gaseous Se(NHMe)2, name: bis(methylamido)selenium
functional: G0W0@ωB97X-D3(BJ)//ωB97X-D3(BJ)
remark: not checked against measurements
binding energy of occupied level 12 counted down from the HOMO, degenerate levels counted once: 20.2 eV
binding energy of occupied level 13 counted down from the HOMO, degenerate levels counted once: 21.9 eV
binding energy of occupied level 14 counted down from the HOMO, degenerate levels counted once: 22.8 eV
binding energy of occupied level 15 counted down from the HOMO, degenerate levels counted once: 27.3 eV
binding energy of occupied level 16 counted down from the HOMO, degenerate levels counted once: 28.2 eV